We ran DFT-r2SCAN on Zr5TaC6 [#12] and found that its V/N is 12.7 Å³ per atom.